Calculated properties

Within PBEsol on HSE06 geometries, magnesium on the silicon site paired with phosphorus on the silicon site in α-quartz O$_2$Si (charge 0, spin 1/2, about C1 symmetry, nucleus: O with 2 Si at 1.60 to 1.62 Å, 2.57 Å from the atom with the most spin) (remark: HSE06, which gave the structure, may spread the hole too far) is found to have a ¹⁷O A$_{iso}$ of -0.66 MHz, an electron–nuclear dipolar coupling constant T for ¹⁷O (A∥ = A$_{iso}$ + 2T) of -10.4 MHz, an eQV_zz/h at the ¹⁷O nucleus of -4.95 MHz and a N↑ − N↓ in the atom's Voronoi cell of 0.061 electrons.
Carbon on the oxygen site in polar orthorhombic HfO$_2$ (Pca2$_1$, #29) (charge -1, spin 1/2, on the O site with 4 Hf at a mean 2.18 Å, about C1 symmetry, nucleus: O with 3 Hf at 2.02 to 2.16 Å, 2.84 Å from the atom with the most spin) was studied in DD-PBE0 on HSE06 geometries (remark: the electron may be partly the host's own), where its ¹⁷O A$_{iso}$ equals -6.09 MHz, its electron–nuclear dipolar coupling constant T for ¹⁷O (A∥ = A$_{iso}$ + 2T) equals -2.54 MHz, its eQV_zz/h at the ¹⁷O nucleus equals 1.74 MHz and its N↑ − N↓ in the atom's Voronoi cell equals 0.015 electrons.
Within r2SCAN on HSE06 geometries, Cu on Al's site in α-Al2O3 (R-3c) (charge 0, spin 1, about C3 symmetry, nucleus: O with 4 Al at 1.86 to 1.97 Å, 4.66 Å from the atom with the most spin, mean of 3 alike) (remark: in a test radical the isotropic part was over 25% off the all-electron value) is found to have a ¹⁷O A$_{iso}$ of -1.49 MHz and an electron–nuclear dipolar coupling constant T for ¹⁷O (A∥ = A$_{iso}$ + 2T) of -1.03 MHz.